First-principles data

* regular Hf atom (as a self-trapping site) near the interface of amorphous HfO2 on amorphous SiO2, interface 2, depth 0.9 Å into a-HfO2, 5 oxygen neighbors: TASK (remark: one site in one model; shallow levels aren't counted) charge state stable throughout the band gap of amorphous HfO2 0.00 e